According to transition-state theory with Eckart tunneling on r2SCAN-D4//ωB97X-D3(BJ), Rh(Me-amd)(CO)2 + H2S → RhH(Me-amd)(SH)(CO)2 (oxidative addition, gas phase) (Me-amd: N,N'-dimethylacetamidinate) (remark: the same calculation in ωB97M-V missed its lab check on rates; may be far slower at low pressure) has a log10 of the bimolecular rate constant in cm³/(molecule·s) at 100 °C (high-pressure limit) of -20.5, a log10 of the bimolecular rate constant in cm³/(molecule·s) at 200 °C (high-pressure limit) of -19.0, a log10 of the bimolecular rate constant in cm³/(molecule·s) at 300 °C (high-pressure limit) of -18.0 and a log10 of the bimolecular rate constant in cm³/(molecule·s) at 400 °C (high-pressure limit) of -17.3.

According to transition-state theory with Eckart tunneling on CCSD(T)//ωB97X-D3(BJ), the gas-phase protolysis SiH3N(CH3)2 + CH3C(O)OH → SiH2(N(CH3)2)(OC(CH3)(O)) + H2 (remark: the same calculation in ωB97M-V missed its lab check on rates) has a log10 of the bimolecular rate constant in cm³/(molecule·s) at 100 °C (high-pressure limit) of -26.6, a log10 of the bimolecular rate constant in cm³/(molecule·s) at 200 °C (high-pressure limit) of -24.3, a log10 of the bimolecular rate constant in cm³/(molecule·s) at 300 °C (high-pressure limit) of -22.8 and a log10 of the bimolecular rate constant in cm³/(molecule·s) at 400 °C (high-pressure limit) of -21.7.

According to transition-state theory with Eckart tunneling on ωB97M-V//ωB97X-D3(BJ), the homogeneous gas-phase protolytic reaction between AlH(CH3)2 and PH3 producing AlH(CH3)(PH2) and CH4 (remark: this method missed its lab check on rates) has a log10 of the bimolecular rate constant in cm³/(molecule·s) at 100 °C (high-pressure limit) of -26.7, a log10 of the bimolecular rate constant in cm³/(molecule·s) at 200 °C (high-pressure limit) of -23.9, a log10 of the bimolecular rate constant in cm³/(molecule·s) at 300 °C (high-pressure limit) of -22.0 and a log10 of the bimolecular rate constant in cm³/(molecule·s) at 400 °C (high-pressure limit) of -20.7.

At the transition-state theory with Eckart tunneling on ωB97M-V//ωB97X-D3(BJ) level, the gas-phase protolysis Si(OCH3)4 + CH3SH → Si(OCH3)3(SCH3) + CH3OH (remark: this method missed its lab check on rates) shows a log10 of the bimolecular rate constant in cm³/(molecule·s) at 100 °C (high-pressure limit) of -34.0, a log10 of the bimolecular rate constant in cm³/(molecule·s) at 200 °C (high-pressure limit) of -30.0, a log10 of the bimolecular rate constant in cm³/(molecule·s) at 300 °C (high-pressure limit) of -27.3 and a log10 of the bimolecular rate constant in cm³/(molecule·s) at 400 °C (high-pressure limit) of -25.4.

At the transition-state theory with Eckart tunneling on ωB97M-V//ωB97X-D3(BJ) level, the gas-phase silylation Co(EtCp)2 + SiH4 → Co(EtCp)(SiH3) + EtCpH (EtCpH: 1-ethylcyclopentadiene) (remark: not checked against measurements; part of the path wasn't followed, so the barrier may be higher; needs a change of spin, so may be far slower) shows a log10 of the high-pressure limiting rate coefficient in cm³ molecule⁻¹ s⁻¹ for the doublet channel at 100 °C of -33.7, a log10 of the high-pressure limiting rate coefficient in cm³ molecule⁻¹ s⁻¹ for the doublet channel at 200 °C of -29.4, a log10 of the high-pressure limiting rate coefficient in cm³ molecule⁻¹ s⁻¹ for the doublet channel at 300 °C of -26.7 and a log10 of the high-pressure limiting rate coefficient in cm³ molecule⁻¹ s⁻¹ for the doublet channel at 400 °C of -24.7.

According to transition-state theory with Eckart tunneling on r2SCAN-D4//ωB97X-D3(BJ), gas-phase ligand exchange between SiH2F2 and AlH3 to form SiH3F and AlH2F (remark: not checked against measurements; overstated, as the saddle lies below the reactants) has a log10 of the bimolecular rate constant in cm³/(molecule·s) at 100 °C (high-pressure limit) of -10.8, a log10 of the bimolecular rate constant in cm³/(molecule·s) at 200 °C (high-pressure limit) of -11.3, a log10 of the bimolecular rate constant in cm³/(molecule·s) at 300 °C (high-pressure limit) of -11.6 and a log10 of the bimolecular rate constant in cm³/(molecule·s) at 400 °C (high-pressure limit) of -11.8.

According to transition-state theory with Eckart tunneling on PBE0-D3(BJ)//ωB97X-D3(BJ), the homogeneous gas-phase protolytic reaction between RhH(PF3)4 and HCl producing RhCl(PF3)4 and H2 (remark: the same calculation in ωB97M-V missed its lab check on rates) has a log10 of the bimolecular rate constant in cm³/(molecule·s) at 100 °C (high-pressure limit) of -33.1, a log10 of the bimolecular rate constant in cm³/(molecule·s) at 200 °C (high-pressure limit) of -28.9, a log10 of the bimolecular rate constant in cm³/(molecule·s) at 300 °C (high-pressure limit) of -26.1 and a log10 of the bimolecular rate constant in cm³/(molecule·s) at 400 °C (high-pressure limit) of -24.2.

According to transition-state theory with Eckart tunneling on PW6B95-D3(BJ)//ωB97X-D3(BJ), the gas-phase oxidative addition of HF to RhCl3 to form RhHCl3F (remark: the same calculation in ωB97M-V missed its lab check on rates; a ground state's spin is unsure; part of the path wasn't followed, so the barrier may be higher; needs a change of spin, so may be far slower; may be far slower at low pressure; a path in another spin may be far faster) has a log10(k∞/cm³ molecule⁻¹ s⁻¹) at 100 °C on the triplet surface of -35.2, a log10(k∞/cm³ molecule⁻¹ s⁻¹) at 200 °C on the triplet surface of -30.3, a log10(k∞/cm³ molecule⁻¹ s⁻¹) at 300 °C on the triplet surface of -27.1 and a log10(k∞/cm³ molecule⁻¹ s⁻¹) at 400 °C on the triplet surface of -24.8.

According to transition-state theory with Eckart tunneling on ωB97M-V//ωB97X-D3(BJ), the homogeneous gas-phase protolytic reaction between WH3F3 and H2 producing WH4F2 and HF (remark: this method missed its lab check on rates) has a log10 of the bimolecular rate constant in cm³/(molecule·s) at 100 °C (high-pressure limit) of -28.2, a log10 of the bimolecular rate constant in cm³/(molecule·s) at 200 °C (high-pressure limit) of -24.8, a log10 of the bimolecular rate constant in cm³/(molecule·s) at 300 °C (high-pressure limit) of -22.6 and a log10 of the bimolecular rate constant in cm³/(molecule·s) at 400 °C (high-pressure limit) of -21.0.

According to transition-state theory with Eckart tunneling on CCSD(T)//ωB97X-D3(BJ), the gas-phase protolysis Ga(CH3O)(CH3)2 + CH3OH → Ga(CH3O)2(CH3) + CH4 (remark: the same calculation in ωB97M-V missed its lab check on rates; its basis overbinds saddles with such heavy atoms, so the barrier is probably too low) has a log10 of the bimolecular rate constant in cm³/(molecule·s) at 100 °C (high-pressure limit) of -21.6, a log10 of the bimolecular rate constant in cm³/(molecule·s) at 200 °C (high-pressure limit) of -20.2, a log10 of the bimolecular rate constant in cm³/(molecule·s) at 300 °C (high-pressure limit) of -19.2 and a log10 of the bimolecular rate constant in cm³/(molecule·s) at 400 °C (high-pressure limit) of -18.4.

According to transition-state theory with Eckart tunneling on r2SCAN-D4//ωB97X-D3(BJ), the gas-phase reaction Hf(CH3)2Cp2 + SiH(NH2)3 → HfH(CH3)2Cp + Si(NH2)3(cyclo[CHCHCHCHCH]) (second reactant: a molecular model of a hydride on nitride; surface modeled: silicon nitride) (remark: not checked against measurements; another of the model's groups binds in the highest saddle, which may lie too low) has a log10 of the bimolecular rate constant in cm³/(molecule·s) at 100 °C (high-pressure limit) of -36.3, a log10 of the bimolecular rate constant in cm³/(molecule·s) at 200 °C (high-pressure limit) of -32.2, a log10 of the bimolecular rate constant in cm³/(molecule·s) at 300 °C (high-pressure limit) of -29.5 and a log10 of the bimolecular rate constant in cm³/(molecule·s) at 400 °C (high-pressure limit) of -27.5.

At the transition-state theory with Eckart tunneling on r2SCAN-D4//ωB97X-D3(BJ) level, the homogeneous gas-phase protolytic reaction between RuCl2(CO)3 and HI producing RuClI(CO)3 and HCl (remark: the same calculation in ωB97M-V missed its lab check on rates; in ωB97M-V at 300 °C it's limited by collisions, so only an upper bound; overstated, as the saddle lies below the reactants) shows a log10 of the bimolecular rate constant in cm³/(molecule·s) at 100 °C (high-pressure limit) of -9.6, a log10 of the bimolecular rate constant in cm³/(molecule·s) at 200 °C (high-pressure limit) of -9.6, a log10 of the bimolecular rate constant in cm³/(molecule·s) at 300 °C (high-pressure limit) of -9.5 and a log10 of the bimolecular rate constant in cm³/(molecule·s) at 400 °C (high-pressure limit) of -9.6.

At the transition-state theory with Eckart tunneling on r2SCAN-D4//ωB97X-D3(BJ) level, the gas-phase oxidative addition Rh(MeCp) + CH3OH → RhH(CH3O)(MeCp) (remark: the same calculation in ωB97M-V missed its lab check on rates; needs a change of spin, so may be far slower; another path, which needs no crossing of spins, may set the rate; may be far slower at low pressure) shows a log10 of the high-pressure-limit rate constant (cm³ molecule⁻¹ s⁻¹) for the singlet pathway at 100 °C of -9.8, a log10 of the high-pressure-limit rate constant (cm³ molecule⁻¹ s⁻¹) for the singlet pathway at 200 °C of -10.8, a log10 of the high-pressure-limit rate constant (cm³ molecule⁻¹ s⁻¹) for the singlet pathway at 300 °C of -11.6 and a log10 of the high-pressure-limit rate constant (cm³ molecule⁻¹ s⁻¹) for the singlet pathway at 400 °C of -12.1.

At the transition-state theory with Eckart tunneling on PBE0-D3(BJ)//ωB97X-D3(BJ) level, the gas-phase oxidative addition Rh(hfac)(CO) + CH3CH2I -> Rh(C2H5)(hfac)I(CO) (hfac = hexafluoroacetylacetonate) (hfac: hexafluoroacetylacetonate) (remark: the same calculation in ωB97M-V missed its lab check on rates; overstated, as the saddle lies below the reactants; may be far slower at low pressure; backside and radical paths weren't searched) shows a log10 of the bimolecular rate constant in cm³/(molecule·s) at 100 °C (high-pressure limit) of -9.7, a log10 of the bimolecular rate constant in cm³/(molecule·s) at 200 °C (high-pressure limit) of -10.5, a log10 of the bimolecular rate constant in cm³/(molecule·s) at 300 °C (high-pressure limit) of -11.3 and a log10 of the bimolecular rate constant in cm³/(molecule·s) at 400 °C (high-pressure limit) of -11.9.

According to transition-state theory with Eckart tunneling on ωB97M-V//ωB97X-D3(BJ), the gas-phase oxidative addition Rh(C2H4)Cp + HF → RhH(C2H4)CpF (remark: this method missed its lab check on rates; may be far slower at low pressure) has a log10 of the bimolecular rate constant in cm³/(molecule·s) at 100 °C (high-pressure limit) of -16.4, a log10 of the bimolecular rate constant in cm³/(molecule·s) at 200 °C (high-pressure limit) of -15.8, a log10 of the bimolecular rate constant in cm³/(molecule·s) at 300 °C (high-pressure limit) of -15.3 and a log10 of the bimolecular rate constant in cm³/(molecule·s) at 400 °C (high-pressure limit) of -14.9.

According to transition-state theory with Eckart tunneling on ωB97M-V//ωB97X-D3(BJ), the homogeneous gas-phase protolytic reaction between SiI2(CH3)2 and HI producing SiI3CH3 and CH4 (remark: this method missed its lab check on rates) has a log10 of the bimolecular rate constant in cm³/(molecule·s) at 100 °C (high-pressure limit) of -40.6, a log10 of the bimolecular rate constant in cm³/(molecule·s) at 200 °C (high-pressure limit) of -34.9, a log10 of the bimolecular rate constant in cm³/(molecule·s) at 300 °C (high-pressure limit) of -31.1 and a log10 of the bimolecular rate constant in cm³/(molecule·s) at 400 °C (high-pressure limit) of -28.5.